First-principles data

B substituting for Si at the Σ5 (310)[001] symmetric tilt grain boundary in fluorite CoSi2, solute coverage 1.12 atoms/nm² / RPBE (remark: not checked against measurements; a lower structure may exist) / segregation energy at the most favorable site relative to the corresponding bulk CoSi₂ site, negative if segregating -1.59 eV
low-density amorphous InGaZnO₄ (mass density 5.24 g/cm³) containing an H_i defect, hydrogen forming a hydroxyl on oxygen bound to Ga, In and Zn at 1.93, 2.36 and 2.44 Å, closest other O 2.7 Å from H, charge state +1 / r2SCAN (remark: a learned potential made the glass; this method's wavenumbers just missed their lab check) / O-H stretching mode frequency (harmonic) 3732 1/cm / R_O-H 0.967 angstrom / Bader charge of H 0.57 e
monoclinic HfO₂, N–H complex (Nᵢ–Hᵢ), charge 0, C1 symmetry, atom: the defect's N, with 1 H, 1 O and 3 Hf as neighbours / r2SCAN / Einstein wavenumber ν̃_E in the stiffest direction with the remaining atoms held fixed 996 1/cm / middle principal Einstein frequency of the atom with the rest of the lattice held fixed 688 1/cm / Einstein wavenumber along the softest principal axis (all other atoms fixed) 538 1/cm
layer of adsorbed SiCl on silicon-terminated Mo₅Si₃ (110), supercell area of 1.01 nm² / optB88-vdW//rev-vdW-DF2 (remark: not checked against measurements) / adlayer energy of formation normalized per adsorbate, 1.0 adsorbates per nm², reference gases SiH₄, HCl and H₂ -1.44 eV / adlayer energy of formation normalized per adsorbate, 2.0 adsorbates per nm², reference gases SiH₄, HCl and H₂ -1.43 eV / adlayer energy of formation normalized per adsorbate, 3.0 adsorbates per nm², reference gases SiH₄, HCl and H₂ -1.43 eV / adlayer energy of formation normalized per adsorbate, 4.0 adsorbates per nm², reference gases SiH₄, HCl and H₂ -1.38 eV / adlayer energy of formation normalized per adsorbate, 6.0 adsorbates per nm², reference gases SiH₄, HCl and H₂ -1.40 eV / adlayer energy of formation normalized per adsorbate, 7.0 adsorbates per nm², reference gases SiH₄, HCl and H₂ -1.29 eV